Calculated properties

1. Cr2RhPt [P4/mmm]: DFT-PBE maximum on-site magnetic moment 2.26 μB, Js 0.00 T, abs((N_↑ − N_↓)/(N_↑ + N_↓)) at EF 0.0 %, ferromagnetic stabilization energy relative to the lowest competing magnetic order -225 meV per magnetic atom
2. In2IrO6 [P42/mnm]: DFT-r2SCAN maximum on-site magnetic moment 0.38 μB, Js 0.00 T, ferromagnetic stabilization energy relative to the lowest competing magnetic order -17.8 meV per magnetic atom
3. Np3Ir2Ga9 [C2/m]: DFT-r2SCAN maximum on-site magnetic moment 3.69 μB, Js 0.00 T, abs((N_↑ − N_↓)/(N_↑ + N_↓)) at EF 0.0 %, ferromagnetic stabilization energy relative to the lowest competing magnetic order -13 meV per magnetic atom
4. Dy2CuO4 [Cmce]: DFT-r2SCAN (remark: 4f moments left out) maximum on-site magnetic moment 0.49 μB, Js 0.00 T, ferromagnetic stabilization energy relative to the lowest competing magnetic order -99 meV per magnetic atom
5. PtIrF8 [P-1]: DFT-r2SCAN maximum on-site magnetic moment 0.44 μB, Js 0.00 T, ferromagnetic stabilization energy relative to the lowest competing magnetic order -1 meV per magnetic atom
6. Na3Ni10O20 [P-1]: r2SCAN+rVV10 (remark: the magnetic order is undecided) maximum on-site magnetic moment 0.79 μB, Js 0.03 T, ferromagnetic stabilization energy relative to the lowest competing magnetic order -2 meV per magnetic atom
7. Cs2Mn3F8 [P-3m1]: r2SCAN+U (remark: the magnetic order is undecided) maximum on-site magnetic moment 4.29 μB, Js 0.21 T, ferromagnetic stabilization energy relative to the lowest competing magnetic order -19.3 meV per magnetic atom
8. CoSO3·H2O [P21/c]: r2SCAN+rVV10 maximum on-site magnetic moment 2.56 μB, Js 0.00 T, ferromagnetic stabilization energy relative to the lowest competing magnetic order -7 meV per magnetic atom
9. AgNiPt2O6 [Immm]: r2SCAN+U maximum on-site magnetic moment 1.75 μB, Js 0.10 T, abs((N_↑ − N_↓)/(N_↑ + N_↓)) at EF 100 %, ferromagnetic stabilization energy relative to the lowest competing magnetic order 1732 meV per magnetic atom
10. Li3V2O5 [C2/c]: r2SCAN+U maximum on-site magnetic moment 1.46 μB, Js 0.00 T, ferromagnetic stabilization energy relative to the lowest competing magnetic order -23.9 meV per magnetic atom
11. CaFeO(BO3) [Cm]: DFT-r2SCAN maximum on-site magnetic moment 3.65 μB, Js 0.00 T, ferromagnetic stabilization energy relative to the lowest competing magnetic order -203 meV per magnetic atom
12. Mn2CoNiGe2 [Pmc21]: DFT-r2SCAN maximum on-site magnetic moment 3.77 μB, Js 1.24 T, abs((N_↑ − N_↓)/(N_↑ + N_↓)) at EF 5 %, ferromagnetic stabilization energy relative to the lowest competing magnetic order 24 meV per magnetic atom
13. Cm2Mo3Si4 [P21/c]: DFT-r2SCAN maximum on-site magnetic moment 6.68 μB, Js 1.00 T, abs((N_↑ − N_↓)/(N_↑ + N_↓)) at EF 5 %, ferromagnetic stabilization energy relative to the lowest competing magnetic order 14 meV per magnetic atom
14. knorringite (Mg3Cr2Si3O12): r2SCAN+U maximum on-site magnetic moment 2.43 μB, Js 0.00 T, ferromagnetic stabilization energy relative to the lowest competing magnetic order -1 meV per magnetic atom
15. CsTc3Te3 [P63/m]: r2SCAN+rVV10 (remark: the magnetic order is undecided) maximum on-site magnetic moment 0.82 μB, Js 0.00 T, abs((N_↑ − N_↓)/(N_↑ + N_↓)) at EF 0.0 %, ferromagnetic stabilization energy relative to the lowest competing magnetic order -2 meV per magnetic atom
16. pyrochlore Y2V2O7: r2SCAN+U (remark: the magnetic order is undecided) maximum on-site magnetic moment 0.85 μB, Js 0.19 T